## Ba3(AsO4)2(0001) slab (#166)
DFT-r2SCAN results
ionization potential (IP): 4.9 eV

## W2Si3O12 (#167)
r2SCAN0 results
theoretical direct band gap: 5.69 eV
crystal density: 4.46 g cm⁻³
formation energy ΔEcp relative to the most competing phases: 62 meV per atom

## CsCl-type IrAl
G₀W₀@r2SCAN results
G0W0 electron lifetime at 2 eV: 6.2 fs
single-shot GW inelastic MFP of excited electrons at 2 eV: 6.7 nm
single-shot GW inelastic MFP of excited electrons at 5 eV: 3.9 nm
quasihole lifetime at 2 eV from one-shot GW: 16.4 fs
G0W0 hole inelastic mean free path at 2 eV: 12.1 nm

## Ti2Nb3MoC6(10-1) slab (#12)
DFT-r2SCAN results
surface formation energy: 1.6 J/m²

## Ti3Bi (Pm-3n)
DFT-r2SCAN results
crystal density: 7.81 g cm⁻³
formation energy ΔEcp relative to the most competing phases: 5 meV per atom
E_coh: 4.27 eV atom⁻¹
N(EF): 0.52 per eV per atom

## In3Se2S2 (#74)
DFT-r2SCAN results
shear modulus of elasticity: 10 GPa
Young's modulus of elasticity: 28 GPa

## MgGaF3 (#221)
DFT-r2SCAN results
crystal density: 3.98 g cm⁻³
formation energy ΔEcp relative to the most competing phases: 191 meV per atom
E_coh: 4.31 eV atom⁻¹

## PbHfTiSnO6 (#160)
DFT-r2SCAN results
shear modulus of elasticity: 48 GPa
Young's modulus of elasticity: 128 GPa

## RaHfSe3 (#12), spin polarisation off
r2SCAN+rVV10 results
cell volume per atom: 29 Å³/atom

## Fe2Ni (#164)
DFT-r2SCAN results
cell volume per atom: 11 Å³/atom

## Na4Zn3V3O12Cl (#161)
DFT-r2SCAN results
bulk modulus B: 40 GPa

## Zr3O (#167)
DFT-r2SCAN results
r2SCAN square-wire resistivity ρ (w = 8 nm, T = 300 K, any SOC correction included): 54.9 μΩ·cm
r2SCAN Drude scattering time τ of electrons at room temperature, including any SOC correction: 18.7 fs
electron-phonon resistivity at 77 K in the Ziman approximation: 8.18 μΩ·cm
r²SCAN intraband plasma frequency with spin-orbit coupling correction, if any: 2.13 eV
relative increase in electron-phonon resistivity with temperature at room temperature in r²SCAN (spin-orbit correction included, if any): 0.373 % per K
ρ_max/ρ_min over directions (r2SCAN, SOC-corrected where applicable): 2.30

## HfTaMoTc (#216)
DFT-r2SCAN results
formation enthalpy: -0.3 eV atom⁻¹

## KNaSnSi3As6 (#2)
Boltzmann equation in r2SCAN results
wave-like tunneling fraction of the lattice thermal conductivity at room temperature calculated with r2SCAN: 36 %
ratio of maximum to minimum directional lattice thermal conductivity at room temperature from the Boltzmann transport equation with the r2SCAN functional: 2.55
lattice thermal conductivity along the least conductive direction at room temperature (BTE, r2SCAN): 0.33 W m⁻¹ K⁻¹
mode-averaged phonon linewidth normalized by frequency at room temperature with the r2SCAN meta-GGA: 3.2 %
direction-averaged lattice contribution to the thermal conductivity at room temperature from Boltzmann transport theory at the r2SCAN level: 0.65 W m⁻¹ K⁻¹

## ZnIn2GeP4 (#121), carriers: electrons
PBEsol, with HSE06's band energies results
best-axis electron mobility from a full-matrix-element calculation: 1700 cm2/V·s
electron mobility perpendicular to the c axis in a tetragonal, trigonal or hexagonal crystal: 1700 cm2/V·s
electron mobility along [001] (tetragonal) or [0001] (trigonal or hexagonal): 1500 cm2/V·s
product of the electron mobility and the 3/2 power of the relative DOS effective mass: 140 cm2/V·s
electron momentum scattering time: 170 fs
magnitude of the Seebeck coefficient at an electron concentration of 10¹⁸ cm⁻³ in that model: 260 μV/K

## Gd9Ti6NbO28 (#6)
DFT-r2SCAN results
bulk modulus B: 150 GPa

## ErWB4 (#65)
DFT-r2SCAN results
bulk modulus B: 234 GPa

## SrCuBS4 (I4/mcm)
DFT-r2SCAN results
cell volume per atom: 22 Å³/atom

## Mg3VS4 (#221)
r2SCAN+rVV10 results
lowest optical phonon frequency ω_opt(Γ): 120 1/cm

## HgGeF6 (#148)
DFT-r2SCAN results
optical dielectric constant calculated with r2SCAN: 2.48

## GaHf2TaO8 (I-42m)
DFT-PBEsol results
crystal density: 9.71 g cm⁻³
formation energy ΔEcp relative to the most competing phases: 47 meV per atom

## NbAs (#109)
DFT-r2SCAN results
remark: only rough, in a semimetal
second-largest principal plasma energy ħω_p as a fraction of the largest: 1

## Zr3AlN (Cmcm)
DFT-r2SCAN results
crystal density: 5.97 g cm⁻³
formation energy ΔEcp relative to the most competing phases: -44 meV per atom
E_coh: 6.19 eV atom⁻¹
N(EF): 0.51 per eV per atom

## NaTaO3 (#161)
DD-r2SCANH with spin-orbit coupling results
offset of the lowest direct gap above the band gap computed with DD-r²SCANH: 0.00 eV

## Ba2Pd (#227)
DFT-r2SCAN results
cell volume per atom: 46 Å³/atom

## LaN (I4mm)
DFT-r2SCAN results
crystal density: 6.75 g cm⁻³
E_coh: 5.89 eV atom⁻¹
experiment: LaN (Fm-3m): cohesive energy 1205 kJ/mol (heats of formation); LaN (cubic, Fm-3m): density 6.73 g/cm³ (298 K)

## La5Zn2O2 (#46)
r2SCAN+rVV10 results
shear modulus of elasticity: 18 GPa
Young's modulus of elasticity: 49 GPa

## Na2CaNb3N6 (#12)
DFT-PBEsol results
bulk modulus B: 169 GPa

## CsMnBi (P4/nmm)
r2SCAN+rVV10 results
bulk modulus B: 20 GPa

## Si2(CN2)N2 (Cmc21)
r2SCAN+rVV10 results
cell volume per atom: 13 Å³/atom

## Ba2MoO5 (Pna21)
DFT-r2SCAN results
cell volume per atom: 15 Å³/atom

## CoCu3Be4 (Im-3m)
DFT-r2SCAN results
bulk modulus B: 160 GPa